| Crystal | System | Functional | Remark | Result |
|---|---|---|---|---|
| In-Zn-O in the amorphous phase (In:Zn at. ratio 1:2) | In atom (bonded to 5 O and 1 H; to 5 O without the defect; 1.94 Å from the defect) at an O vacancy holding one H (charge +1; as H on metal; the missing O was bonded to 2 In and 2 Zn; nearest metals Zn at 1.9 Å, In at 2.0 Å, Zn at 2.3 Å, In at 2.4 Å and Zn at 3.3 Å) | HSE06 on r2SCAN geometries | such values missed their lab check, which had only other elements; a learned potential made the glass | quadrupole coupling C_Q of ¹¹⁵In 249 MHz |
| amorphous In-Ga-Zn-O (In:Ga:Zn = 5:1:6) | In atom (bonded to 6 O; to 5 O without the defect; 3.69 Å from the defect) at an O vacancy holding one H (charge +1; as H on metal; the missing O was bonded to 3 In and 1 Ga; nearest metals Ga at 1.7 Å, In at 2.4 Å, In at 2.4 Å, In at 2.8 Å and Zn at 3.5 Å) | HSE06 on r2SCAN geometries | such values missed their lab check, which had only other elements; a learned potential made the glass | quadrupole coupling C_Q of ¹¹⁵In 279 MHz |
| amorphous In-Ga oxide (In:Ga = 2:1) | In atom (bonded to 6 O; 3.88 Å from the defect) at an O vacancy (charge 0; the missing O was bonded to 1 In and 2 Ga; nearest metals In at 1.5 Å, Ga at 1.9 Å, In at 3.2 Å, Ga at 3.2 Å and Ga at 3.4 Å) | HSE06 on r2SCAN geometries | such values missed their lab check, which had only other elements; a learned potential made the glass; includes a lasting rearrangement of the glass | quadrupole coupling C_Q of ¹¹⁵In 347 MHz |
| amorphous In-Ga-Zn oxide (In:Ga:Zn = 1:1:4) | In atom (with a share of the trapped electrons; neighbours O at 2.05, 2.13, 2.18 and 2.19 Å; nearest metal Zn at 2.84 Å; 6.68 Å from the defect) at interstitial H (charge -1; as a hydroxyl; nearest metals Zn at 2.5 Å, Zn at 2.5 Å, Zn at 2.5 Å, Zn at 2.8 Å and Ga at 3.2 Å) | DFT (r2SCAN) | such values missed their lab check, which had only other elements; a learned potential made the glass; it may ionize in a larger cell; metals trap two of the electrons, and in HSE06 such forms are almost never as stable as charge +1 | quadrupole coupling C_Q of ¹¹⁵In 184 MHz; field-gradient asymmetry η 0.29 |
| amorphous In-Ga-Zn-O (In:Ga:Zn = 1:2:1) | In atom (bonded to 5 O and 1 H; to 6 O without the defect; 1.97 Å from the defect) at an O vacancy holding one H (charge +1; as H on metal; the missing O was bonded to 2 In, 1 Ga and 1 Zn; nearest metals Zn at 2.0 Å, In at 2.2 Å, In at 2.3 Å, Ga at 2.5 Å and In at 3.3 Å) | LAK on r2SCAN geometries | such values missed their lab check, which had only other elements; a learned potential made the glass | quadrupole coupling C_Q of ¹¹⁵In 160 MHz |
| In-Zn-O in the amorphous phase (In:Zn at. ratio 1:3) | In atom (bonded to 6 O; 2.66 Å from the defect) at an O vacancy holding one H (charge -1; as H on metal; the missing O was bonded to 1 In and 3 Zn; nearest metals Zn at 1.3 Å, In at 2.0 Å, Zn at 2.1 Å, Zn at 2.3 Å and Zn at 3.1 Å) | HSE06 on r2SCAN geometries | such values missed their lab check, which had only other elements; a learned potential made the glass; it may ionize in a larger cell; metals trap two of the electrons, and in HSE06 such forms are almost never as stable as charge +1 | quadrupole coupling C_Q of ¹¹⁵In -260 MHz |
| In-Zn-O in the amorphous phase (In:Zn at. ratio 2:1) | In atom (bonded to 5 O; 2.63 Å from the defect) at two interstitial H from a split H2 (charge 0; as one H on metal and a hydroxyl; the metals nearest to either H are Zn at 1.7 Å, In at 2.1 Å, In at 2.6 Å, In at 2.8 Å and In at 2.9 Å) | HSE06 on r2SCAN geometries | such values missed their lab check, which had only other elements; a learned potential made the glass | quadrupole coupling C_Q of ¹¹⁵In -341 MHz |
| amorphous In-Ga oxide (In:Ga = 1:1) | In atom (bonded to 6 O; 3.06 Å from the defect) at interstitial H (charge -1; as a hydroxyl; nearest metals Ga at 2.6 Å, In at 2.7 Å, In at 2.9 Å, In at 2.9 Å and Ga at 2.9 Å) | LAK on r2SCAN geometries | such values missed their lab check, which had only other elements; a learned potential made the glass; metals trap two of the electrons, and in HSE06 such forms are almost never as stable as charge +1 | quadrupole coupling C_Q of ¹¹⁵In -159 MHz |
| amorphous In-Ga-Zn oxide (In:Ga:Zn = 3:2:1) | In atom (bonded to 5 O; 3.59 Å from the defect) at interstitial H (charge +1; as a hydroxyl; nearest metals Ga at 2.4 Å, In at 2.5 Å, In at 2.8 Å, In at 2.9 Å and In at 3.0 Å) | HSE06 on r2SCAN geometries | such values missed their lab check, which had only other elements; a learned potential made the glass | quadrupole coupling C_Q of ¹¹⁵In 261 MHz |
| a-In2O3 | In atom (bonded to 6 O at 2.14 to 2.38 Å), defect-free, quenched sample 7 | HSE06 on r2SCAN geometries | such values missed their lab check, which had only other elements; a learned potential made the glass | quadrupole coupling C_Q of ¹¹⁵In 144 MHz |
| In-Zn-O in the amorphous phase (In:Zn at. ratio 1:5) | In atom (bonded to 5 O and 1 H; to 6 O without the defect; 2.00 Å from the defect) at an O vacancy holding one H (charge +1; as H on metal; the missing O was bonded to 2 In and 1 Zn; nearest metals Zn at 2.0 Å, In at 2.1 Å, In at 2.5 Å, Zn at 2.8 Å and Zn at 3.2 Å) | DFT (r2SCAN) | such values missed their lab check, which had only other elements; a learned potential made the glass | quadrupole coupling C_Q of ¹¹⁵In -154 MHz; field-gradient asymmetry η 0.38 |
| In-Ga-O in the amorphous phase (In:Ga at. ratio 1:2) | In atom (bonded to 5 O and 1 H; to 5 O without the defect; 1.86 Å from the defect) at interstitial H (charge -1; as H on metal; nearest metals In at 1.8 Å, In at 1.9 Å, Ga at 2.6 Å, Ga at 3.0 Å and Ga at 3.1 Å) | DFT (r2SCAN) | such values missed their lab check, which had only other elements; a learned potential made the glass; usually not the lowest form at this charge; includes a lasting rearrangement of the glass | quadrupole coupling C_Q of ¹¹⁵In 223 MHz; field-gradient asymmetry η 0.68 |